Computed values

## Na2Li2SrP2 (R-3m)
DFT-LDA results
calculated E_gap: 1.0 eV